Simulation summary

Sr2CaAu (Pnma, no. 62) / SevenNet-0 (machine-learned potential) / formation enthalpy -0.5 eV per atom
Zr2TiPdTe8 (Pm, no. 6), two-dimensional crystal, 1-layer / SevenNet-l3i5 (machine-learned potential) (remark: doubtful: it includes the strain energy of another functional's geometry) / formation enthalpy -0.7 eV per atom
Ge2SbTe2Se (Pm, no. 6) / rVV10 / formation enthalpy -0.1 eV per atom
Bi2Se2Te (Immm, no. 71) / rev-vdW-DF2 (remark: doubtful: it includes the strain energy of another functional's geometry) / formation enthalpy -0.2 eV per atom; vs experiment: Bi2Se2Te (R-3m): formation enthalpy = -0.265 eV/atom
BaCa3Sb2O (I4mm, no. 107) / PBEsol / formation enthalpy -1.7 eV per atom
MgNbCo2 (Fm-3m, no. 225) / HSE06 (remark: doubtful: it includes the strain energy of another functional's geometry) / formation enthalpy -0.1 eV per atom
Mn4Co5Cu3Al4 (P-43m, no. 215) / MACE-MPA-0 (machine-learned potential) / formation enthalpy -0.3 eV per atom
TiNi5Cu2 (I4/mmm, no. 139) / r2SCAN+rVV10 / formation enthalpy -0.2 eV per atom
Ta3WCu4Al4 (Cm) / AM05 (remark: doubtful: it includes the strain energy of another functional's geometry) / formation enthalpy -0.2 eV per atom
antiperovskite Sr3SnO (Pm-3m) / OFR2 / formation enthalpy -1.6 eV per atom
HfTa2Si2 (P4/mbm) / AM05 (remark: doubtful: it includes the strain energy of another functional's geometry) / formation enthalpy -0.7 eV per atom
YSc3Al2N6 (Cm, no. 8) / r2SCAN / formation enthalpy -1.7 eV per atom